Relaxed structures from a DFT study of Sn on Ga's site next to interstitial O in Ga2O3 (C2/m); on the Ga site with 6 O at a mean 2.00 Å

They can include metastable forms, forms that only their symmetry keeps from distorting, and reference structures, such as a clean host or a free molecule. Many lattices were held, and may come from another functional. Learned potentials proposed many of the starting structures, and made any amorphous part.

A supercell with the defect (67 Ga, 103 O and 1 Sn atoms, net moment 1 μB), relaxed in HSE06:
171
Lattice="-3.3507 -4.5598 -11.2842 -1.3888 -12.1593 5.641 -10.8679 6.0797 -5.6454" pbc="T T T"
Ga -13.502 1.502 -15.31
O -13.055 -4.575 -13.5
O -13.07 -1.566 -13.492
O -13.111 1.376 -13.506
Ga -10.167 -3.039 -12.942
Ga -10.176 0 -12.949
O -9.182 -1.518 -12.654
O -9.17 -4.551 -12.648
Ga -13.394 -6.095 -12.35
Ga -13.406 -3.078 -12.334
Ga -13.43 -0.089 -12.312
O -11.495 -6.068 -11.673
O -5.366 -4.545 -11.636
O -11.509 -3.041 -11.648
O -11.521 -0.018 -11.646
O -13.527 -7.589 -10.981
O -7.421 -6.064 -10.92
O -13.562 -4.551 -10.929
O -7.42 -3.026 -10.904
O -13.574 -1.532 -10.92
Ga -11.634 -7.595 -10.295
Ga -11.668 -4.557 -10.251
Ga -5.544 -6.08 -10.238
Ga -5.518 -3.024 -10.219
Ga -11.666 -1.529 -10.241
Ga -11.654 1.495 -10.202
O -9.72 -7.571 -9.982
O -3.641 -6.09 -9.925
O -9.757 -4.551 -9.917
O -9.756 -1.517 -9.91
O -9.755 1.504 -9.889
Ga -8.815 -9.131 -9.642
Ga -8.76 -6.064 -9.627
Ga -8.771 -3.036 -9.623
Ga -8.754 -0.007 -9.616
O -11.634 -9.192 -9.204
O -12.005 -12.166 -9.091
O -5.899 -7.604 -9.081
O -12.012 -6.077 -9.118
O -5.895 -4.562 -9.089
O -12.019 -3.04 -9.086
O -5.849 -1.495 -9.063
O -12.02 -0.014 -9.074
O -12.012 3.029 -9.06
O -13.445 -8.394 -8.355
O -8.362 -9.123 -7.865
O -8.324 -6.081 -7.851
O -8.323 -12.165 -7.843
O -8.326 -3.05 -7.85
O -8.31 0.004 -7.841
Ga -11.588 -9.097 -7.363
Ga -5.423 -13.68 -7.3
Ga -5.443 -10.654 -7.312
Ga -5.454 -7.63 -7.308
Ga -11.619 -6.087 -7.329
Ga -5.5 -4.613 -7.313
Ga -11.564 -3.043 -7.313
Ga -5.369 -1.459 -7.295
Ga -11.561 -0.01 -7.3
Ga -11.565 3.039 -7.288
O -4.435 -12.16 -7.051
O -10.603 -10.632 -7.003
O -4.453 -9.138 -7.018
O -10.607 -7.586 -7.02
O -4.476 -6.11 -7.006
O -10.605 -4.578 -7.026
O -4.544 -3.095 -6.958
O -10.57 -1.527 -7.024
O -10.582 1.515 -7.01
O -10.578 4.564 -7.02
Ga -8.656 -13.674 -6.67
Ga -8.686 -10.639 -6.696
Ga -8.695 -7.603 -6.705
Ga -8.697 -4.567 -6.696
Sn -2.513 -3.02 -6.747
Ga -8.65 -1.524 -6.698
Ga -8.685 1.522 -6.682
O -6.758 -13.678 -6
O -6.782 -10.636 -6.019
O -6.797 -7.612 -6.019
O -12.973 -6.1 -6.037
O -6.81 -4.582 -6.009
O -6.766 -1.521 -6.008
O -6.827 1.565 -5.984
O -12.857 -9.164 -5.939
O -8.814 -12.161 -5.277
O -8.845 -9.119 -5.291
O -8.851 -6.088 -5.295
O -2.705 -4.578 -5.265
O -8.84 -3.041 -5.3
O -8.834 -0.003 -5.282
O -8.848 3.059 -5.276
O -2.701 -1.533 -5.199
Ga -6.898 -12.154 -4.603
Ga -6.948 -9.111 -4.619
Ga -6.958 -6.077 -4.618
Ga -6.947 -3.032 -4.621
Ga -6.945 -0.007 -4.602
Ga -6.957 3.025 -4.58
Ga -13.066 -7.588 -4.545
O -4.978 -12.163 -4.342
O -5.036 -9.11 -4.28
O -11.165 -7.601 -4.271
O -5.039 -6.077 -4.282
O -11.163 -4.562 -4.292
O -5.036 -3.044 -4.256
O -11.16 -1.52 -4.291
O -11.164 1.508 -4.271
O -4.998 -15.203 -4.242
O -5.046 -0.013 -4.189
Ga -3.946 -13.694 -3.962
Ga -4.046 -10.632 -3.993
Ga -10.174 -9.123 -3.987
Ga -4.053 -7.594 -3.985
Ga -10.176 -6.081 -3.993
Ga -4.056 -4.564 -3.966
Ga -10.174 -3.04 -4.005
Ga -10.169 -0.006 -3.985
Ga -10.182 3.028 -3.979
Ga -4.063 -1.532 -3.919
O -7.275 -10.623 -3.454
O -7.297 -7.589 -3.458
O -7.292 -4.552 -3.471
O -7.29 -1.523 -3.446
O -7.291 1.509 -3.427
O -3.622 -10.585 -2.203
O -9.716 -9.122 -2.211
O -3.572 -7.566 -2.22
O -9.72 -6.088 -2.224
O -3.561 -4.545 -2.208
O -9.704 -3.041 -2.245
O -3.549 -1.513 -2.175
O -3.568 1.527 -2.184
O -4.318 -13.439 -2.11
Ga -6.91 -10.543 -1.666
Ga -6.82 -7.553 -1.692
Ga -6.805 -4.532 -1.714
Ga -6.809 -1.504 -1.68
O -5.849 -9.069 -1.38
O -5.816 -6.05 -1.425
O -11.948 -4.557 -1.372
O -5.812 -3.021 -1.413
O -5.991 -12.016 -1.176
Ga -3.931 -9.06 -1.063
Ga -10.057 -7.601 -1.06
Ga -10.026 -4.554 -1.078
Ga -4.043 -11.996 -0.961
Ga -3.918 -6.055 -1.048
Ga -3.917 -3.035 -1.031
Ga -3.908 0.012 -1.023
O -2.038 -9.126 -0.37
O -8.161 -7.601 -0.395
O -2.034 -6.079 -0.363
O -8.143 -4.562 -0.443
O -2.03 -3.042 -0.35
O -4.07 -7.611 0.348
O -4.104 -10.605 0.407
O -10.186 -6.073 0.352
O -4.09 -4.556 0.356
Ga -2.2 -10.623 1.049
Ga -2.194 -7.598 1.045
Ga -8.256 -6.141 0.963
Ga -2.208 -4.563 1.051
O -6.341 -6.139 1.279
O -6.424 -9.133 1.374
Ga -5.457 -10.648 1.7
Ga -5.393 -7.639 1.662
O -2.532 -12.139 2.213
O -2.538 -9.114 2.209
O -2.557 -6.084 2.2
Ga -2.077 -12.148 3.99
